formula & space group & case & theory & remark & result \\
\hline
LuZnSn2 & - & (100) surface slab, approx. thickness 8 Å, Sc instead of the outermost Lu & r²SCAN & - & DOS within ~0.2 eV of EF 0.588 states/eV per atom \\
ZrNiAl-type LaPdSn & - & (10-10) face, film thickness 19.7 Å & HSE & - & DOS within ~0.2 eV of EF 0.359 states/eV per atom \\
MgNi2Si2 & I4/mmm & (100) surface, 5.7 Å film & r²SCAN & - & DOS within ~0.2 eV of EF 0.458 states/eV per atom \\
TaSn2S4Se2 & #8 & two-dimensional structure, layer count 1 & r2SCAN+D3(BJ) & - & DOS within ~0.2 eV of EF 0.191 states/eV per atom \\
Ba5Sr4 & #139 & (100) face, film thickness 21.5 Å & GGA-PBEsol & - & DOS within ~0.2 eV of EF 1.363 states/eV per atom \\
La3Pt2Cu4 & #12 & - & GGA-PBEsol & - & DOS within ~0.2 eV of EF 0.638 states/eV per atom \\
Pd5Au7 & - & (100) surface slab, film thickness ca. 13 Å, Miller–Bravais indices {10-12} in the underlying hexagonal lattice & r²SCAN & - & DOS within ~0.2 eV of EF 0.517 states/eV per atom \\
V4MoMn5 & #123 & (110) face, film thickness 8.1 Å & r²SCAN & - & DOS within ~0.2 eV of EF 0.793 states/eV per atom \\
CCOC & #139 & (100) face, film thickness 5.7 Å & HSEsol & - & DOS within ~0.2 eV of EF 0.066 states/eV per atom \\
Sc4GaAlN2 & #187 & (11-20) face, film thickness 6.4 Å & HSE & doubtful & DOS within ~0.2 eV of EF 0.406 states/eV per atom \\
RuPtNi2Al2 & - & (110) surface slab, approx. thickness 8 Å, Ge instead of the outermost Al & GGA-PBEsol & - & DOS within ~0.2 eV of EF 0.941 states/eV per atom \\
Ag3CuIn & #62 & (100) face, film thickness 3.5 Å & HSE & - & DOS within ~0.2 eV of EF 0.294 states/eV per atom \\
MgAg2Cu & #225 & (110) face, film thickness 4.4 Å & GGA-PBEsol & doubtful & DOS within ~0.2 eV of EF 0.419 states/eV per atom \\
anti-CdCl2-type yttrium hypocarbide & - & (10-11) face, film thickness 9.1 Å & r²SCAN & - & DOS within ~0.2 eV of EF 0.994 states/eV per atom \\
TaIr8 & #139 & (110) face, film thickness 11.6 Å & GGA-PBEsol & - & DOS within ~0.2 eV of EF 1.146 states/eV per atom \\
Ni7GaAs2 & #139 & (100) face, film thickness 7.2 Å & r²SCAN & doubtful: the cells may differ in a second way, such as a distortion that only some of them made, so their differences needn't come from the stated change & DOS within ~0.2 eV of EF 0.859 states/eV per atom \\
Hf4NbC5 & I4/m & (100) surface, 3.6 Å film & r²SCAN & - & DOS within ~0.2 eV of EF 0.487 states/eV per atom \\
SrRuGe3 & #107 & - & r2SCAN+SOC & - & DOS within ~0.2 eV of EF 0.533 states/eV per atom \\
Sc2Al3Ge2 & C2/m & - & r²SCAN & - & DOS within ~0.2 eV of EF 0.306 states/eV per atom \\
YFeAl4 & Pmma & (001) surface, 20.0 Å film & LDA & - & DOS within ~0.2 eV of EF 0.525 states/eV per atom \\
FeCuO & #129 & (110) face, film thickness 8.0 Å & GGA-PBEsol & not the ground state & DOS within ~0.2 eV of EF 0.756 states/eV per atom; electron spin polarization in an energy window around EF -56.48 %; maximum spin magnetic moment on a single atom 3.115 μ_B \\
In3Ga2Sn2 & #12 & - & vdW-DF-C09 & - & DOS within ~0.2 eV of EF 0.417 states/eV per atom \\
TaRh2Al & #123 & (110) face, film thickness 6.1 Å & HSE03 & doubtful & DOS within ~0.2 eV of EF 0.485 states/eV per atom \\
TiCo6Al5 & Cmmm & (010) surface, 6.0 Å film & GGA-PBEsol & - & DOS within ~0.2 eV of EF 0.885 states/eV per atom \\
Mg6Ir2Ag & #164 & (10-10) face, film thickness 7.9 Å & HSE & doubtful & DOS within ~0.2 eV of EF 0.315 states/eV per atom \\
Ti2Ga3 & #83 & (100) face, film thickness 9.3 Å & GGA-PBEsol & - & DOS within ~0.2 eV of EF 0.661 states/eV per atom \\
W3CrB4 & Imm2 & (100) surface, 7.7 Å film & r²SCAN & - & DOS within ~0.2 eV of EF 0.601 states/eV per atom \\
SrFe2P2 & I4/mmm & (101) surface, 3.6 Å film & r²SCAN & - & DOS within ~0.2 eV of EF 0.329 states/eV per atom; electron spin polarization in an energy window around EF 17.08 %; maximum spin magnetic moment on a single atom 2.359 μ_B \\
SrAu2Sn2 & #11 & (010) face, film thickness 9.2 Å & MS-PBEl & - & DOS within ~0.2 eV of EF 0.489 states/eV per atom \\
Rh3Sn4 & #166 & (10-11) face, film thickness 10.5 Å & vdW-DF-cx & - & DOS within ~0.2 eV of EF 0.572 states/eV per atom \\
Pd3Au2AgSn6 & C2/m & (100) surface, 19.8 Å film & HISS & - & DOS within ~0.2 eV of EF 0.295 states/eV per atom \\
Mg4AuZn3 & #166 & (10-10) face, film thickness 6.6 Å & GGA-PBEsol & - & DOS within ~0.2 eV of EF 0.398 states/eV per atom \\